An Al atom (bonded to 3 C, and to Ge of the surface) of intact adsorbed AlEt3 on bare Ge(100) slab with p(2×2) dimer buckling (adsorbate coverage of 0.78 per nm²) was studied in HSE06 ΔSCF on r²SCAN+rVV10 geometries (remark: not checked against measurements; at best metastable, as a reacted form is lower), where its ΔEB(Al 2p3/2) vs. gas-phase Al(C2H5)3 (Al bonded to 3 C) equals -2.64 eV.
Within r²SCAN ΔSCF on r²SCAN+rVV10 geometries, a surface Al atom (bonded to 3 N and F; 1.8 Å below the adsorbate-free surface's top heavy atom; one of 3 alike) beside reacted SiMe3Cl (split into C3H9Si (on F) and Cl (on Al)) on (0001) surface of AlN with three fluorine atoms for every four outermost aluminum atoms (adsorbate coverage of 1.00 per nm²) (remark: its lab check passed, but had no case like this; the slab has an unscreened polarization field; the slab's own field lowers the top's lines by roughly 0.55 eV against the substrate's; other products may be lower) is found to have a binding energy offset of the aluminum 2p3/2 photoemission peak from the substrate's own peak of 0.93 eV and an initial-state Al 2p3/2 chemical shift referenced to the substrate signal of 0.66 eV.